According to PBEsol, Sn6Ge5Si (P3m1) (-0.8% isotropic strain within the (0001) plane) has a cell volume per atom of 28 Å³ per atom. According to HSE06, Nb4CrOsB4 (P4/m) has a cell volume per atom of 11 Å³ per atom.